Computed values

1. orthorhombic Ga3AsN2(010) slab (space group Cmc21, No. 36), thickness t = 8.9 Å: GGA-PBEsol valence band maximum below the vacuum level 5.29 eV
2. monoclinic BiSbSeTe2 (space group P2/m, No. 10), 2D slab, 3-layer stack: PBE+D3(BJ) valence band maximum below the vacuum level 4.79 eV
3. gamma-SnF2 (space group P41212), (001) surface, 12.4 Å film: GGA-PBEsol valence band maximum below the vacuum level 5.73 eV
4. rhombohedral MoSeTe (space group R3m, No. 160), 2D slab, 1-layer slab: PBE+D3(BJ) (remark: doubtful) valence band maximum below the vacuum level 5.47 eV
5. alpha-cristobalite SiO2 (space group P43212), (001) surface, 7.1 Å film: GGA-PBE valence band maximum below the vacuum level 8.09 eV; vs observed: SiO2 (amorphous): ionisation energy 9.4 eV
6. SnS2, sheet: GGA-PBEsol valence band maximum below the vacuum level 6.80 eV
7. trigonal Cd2ZnTe3(11-20) slab (space group P3m1, No. 156), thickness t = 9.0 Å: PW91 valence band maximum below the vacuum level 5.27 eV
8. orthorhombic ordered Si0.5Sn0.5(010) slab (space group Imm2, No. 44), H-terminated 3.7 Å slab: r²SCAN valence band maximum below the vacuum level 5.14 eV
9. monoclinic SnGeSi(001) slab (space group C2/m, No. 12), H-terminated 5.3 Å slab: HSE valence band maximum below the vacuum level 5.34 eV
10. cadmoselite (CdSe), (10-10) face, thickness t = 7.5 Å: PBE+D4 valence band maximum below the vacuum level 5.67 eV; vs observed: CdSe (wurtzite, P63mc): ionisation energy 6.5 eV
11. monoclinic AlB2N3(010) slab (space group Cc, No. 9), thickness t = 12.1 Å: LDA valence band maximum below the vacuum level 5.57 eV
12. antifluorite Mg2Ge(111) slab, thickness t = 14.7 Å: WC valence band maximum below the vacuum level 3.28 eV